Computed values

Task: estimate the r2SCAN result for Rb2TcClF5 (I4mm).
Answer: largest spin magnetic moment in an atom-centered sphere 1.69 Bohr magnetons

Task: estimate the r2SCAN+U+rVV10 result for Tl2FeCl4 (P2_1).
Answer: largest spin magnetic moment in an atom-centered sphere 3.46 Bohr magnetons, mean spin-splitting energy over the uppermost 1 eV of the occupied bands 0.010 eV, average spin splitting within 1 eV above the conduction band minimum 0.012 eV and energy by which the best altermagnetic configuration is favored over the best non-altermagnetic one -0.3 meV per magnetic atom